According to PBEsol, S substituting for O (4-fold site) in BaSiP2O8 (C2/m) (1 in 24) has a substitution energy of 3.37 eV.